Simulation summary

## KCrOF$_{4}$ (space group I4, #79)
r²SCAN+U results
magnetic moment per atom: 0.14 μ_B/atom

## K$_{2}$Be$_{3}$SiAs$_{4}$ (space group Cm, #8)
r²SCAN+rVV10 results
magnetic moment per atom: 0.00 μ_B/atom

## Tl3F7 (space group C2/c)
r²SCAN+rVV10 results
magnetic moment per atom: 0.00 μ_B/atom

## EuInBS$_{4}$ (space group I$\bar{4}$, #82)
r²SCAN+rVV10 results
remark: the magnetic order is undecided
magnetic moment per atom: 1.00 μ_B/atom

## CeAlSi (space group I4$_{1}$md, #109)
r²SCAN results
magnetic moment per atom: 0.00 μ_B/atom

## TaNiOs$_{2}$ (space group P4/mmm, #123)
r²SCAN results
magnetic moment per atom: 0.00 μ_B/atom

## LaAlCO (space group P4/nmm, #129)
r²SCAN+D4 results
magnetic moment per atom: 0.00 μ_B/atom

## MnNiGe (space group F$\bar{4}$3m, #216)
r²SCAN results
magnetic moment per atom: 1.13 μ_B/atom

## Pb$_{2}$Mn$_{3}$Ge$_{2}$O$_{12}$ (space group R$\bar{3}$, #148)
r²SCAN+rVV10 results
remark: the magnetic order is undecided
magnetic moment per atom: 0.00 μ_B/atom

## Li$_{5}$SbO$_{5}$ (space group C2/m, #12)
r²SCANh results
magnetic moment per atom: 0.00 μ_B/atom

## Fe9Rh3Ir4 (space group Pm-3m)
r²SCAN results
magnetic moment per atom: 2.26 μ_B/atom

## RhIrSi (space group Pnma)
r²SCAN results
magnetic moment per atom: 0.00 μ_B/atom

## Ba$_{2}$ThS$_{6}$ (space group I4$_{1}$/amd, #141)
r²SCAN+rVV10 results
magnetic moment per atom: 0.00 μ_B/atom

## TmScPt$_{4}$Sn$_{2}$ (space group P4/mmm, #123)
PBE results
remark: 4f moments left out
magnetic moment per atom: 0.00 μ_B/atom

## Li$_{6}$Mn$_{3}$Sn$_{5}$O$_{16}$ (space group Pc, #7)
r²SCAN+U results
remark: the magnetic order is undecided
magnetic moment per atom: 0.00 μ_B/atom

## FeRhAl$_{2}$ (space group I4/mmm, #139)
r²SCAN results
magnetic moment per atom: 0.00 μ_B/atom

## sodium yttrium fluoride (NaYF$_{4}$) (space group Pmn2$_{1}$, #31)
PBE results
magnetic moment per atom: 0.00 μ_B/atom

## Ba3Cd2O3S2 (space group R3m)
r²SCAN results
magnetic moment per atom: 0.00 μ_B/atom

## calcium orthotellurate (Ca$_{3}$TeO$_{6}$) (space group R3, #146)
r²SCAN results
magnetic moment per atom: 0.00 μ_B/atom

## LiCuSc$_{2}$Se$_{4}$ (space group R$\bar{3}$m, #166)
r²SCAN+rVV10 results
magnetic moment per atom: 0.00 μ_B/atom

## Ni$_{3}$Fe$_{3}$Se$_{5}$S$_{3}$ (space group Cm, #8)
r²SCAN results
magnetic moment per atom: 0.01 μ_B/atom

## Cs$_{2}$VF$_{6}$ (space group P6$_{3}$mc, #186)
r²SCAN+rVV10 results
remark: the magnetic order is undecided
magnetic moment per atom: 0.11 μ_B/atom

## BaFeAlTe$_{4}$ (space group Imm2, #44)
r²SCAN results
magnetic moment per atom: 0.00 μ_B/atom

## arsenopyrite-type rhodium diantimonide
PBE results
magnetic moment per atom: 0.00 μ_B/atom

## CaMgP$_{2}$S$_{6}$ (space group P312, #149)
PBE results
magnetic moment per atom: 0.00 μ_B/atom

## RbGe2Cl5 (space group Ama2)
r²SCAN+rVV10 results
magnetic moment per atom: 0.00 μ_B/atom

## beryllium hydride (BeH$_{2}$) (space group P3$_{2}$21, #154)
HSE06 results
magnetic moment per atom: 0.00 μ_B/atom

## α-iron(III) fluoride
r²SCAN results
magnetic moment per atom: 0.00 μ_B/atom

## V$_{2}$TcSi (space group P4$_{2}$/mmc, #131)
r²SCAN results
magnetic moment per atom: 0.00 μ_B/atom

## La2Fe2O3Te2 (space group I4/mmm)
r²SCAN results
magnetic moment per atom: 0.00 μ_B/atom

## ThSbN (space group Cmcm)
r²SCAN results
magnetic moment per atom: 0.00 μ_B/atom

## YOs$_{2}$P$_{2}$ (space group I4/mmm, #139)
PBE results
magnetic moment per atom: 0.00 μ_B/atom